crystal; space group; system; theory; remark; surface energy per unit area [J/m2]
Pt₂ZnGa₂(100) slab; P4/mbm; thickness t = 10.4 Å; vdW-DF-C09; doubtful: it includes the strain energy of another functional's geometry; 1.98
HfNb2P; Cmcm; (010) surface, 9.8 Å film; PET-OMat-S (machine-learned potential); -; 2.14
Zn3SeTe2; Cc; (010) surface, 12.6 Å film; r2SCAN; -; 0.36
W3MoN4; Pmn21; (010) surface, 11.4 Å film; HSE06; doubtful: it includes the strain energy of another functional's geometry; 1.75